First-principles data

formula, space group, theory, arithmetic mean of the Voigt and Reuss shear moduli [GPa], VRH Young's modulus [GPa], elastic stiffness constant C11 [GPa], elastic stiffness constant C12 [GPa], elastic stiffness constant C44 [GPa], ν (Hill average)
AlRuO3, Pm-3m, MACE-MPA-0 (machine-learned potential), 14.83, 43.14, 183.6, 142.8, 11.97, 0.454